We ran HSE06 on Mn on Ga's site next to interstitial H in wurtzite GaN [P63mc] (charge +1, spin 2, about Cs symmetry, nucleus: Ga with 4 N at 1.91 to 1.99 Å and 1 Mn at 2.72 Å, 2.72 Å from the atom with the most spin, mean of 2 alike) (remark: the isotropic part lacks core polarization) and found that its gallium-69 hyperfine parameter along the principal axis of weakest coupling is 6.37 MHz, its ⁶⁹Ga principal hyperfine coupling constant (second largest in magnitude) is 7.31 MHz and its largest-magnitude principal value of the ⁶⁹Ga hyperfine tensor is 9.76 MHz.